beta-SeO$_2$ (#26)
functional: r²SCAN+rVV10
net spin moment: 0.00 μ_B/atom

CrFe$_3$Co$_4$ (#166)
functional: r2SCAN
net spin moment: 2.24 μ_B/atom

OsIrZnAl2 (I4mm)
functional: r2SCAN
net spin moment: 0.00 μ_B/atom

Cs$_2$K$_2$MgIn$_2$As$_4$ (#12)
functional: r²SCAN+rVV10
net spin moment: 0.00 μ_B/atom